Computed values

crystal	symmetry	method	remark	energy relative to the composition-weighted average of Ag2HgGeS2Se2 and Ag2HgGeTe2Se2 in their C2 forms [meV atom⁻¹]
triclinic Ag4Hg2Ge2TeS3Se4	P1	r²SCAN	doubtful: it includes the strain energy of another functional's geometry	10.78
triclinic Ag4Hg2Ge2Te3SSe4	P1	PBEsol	-	9.253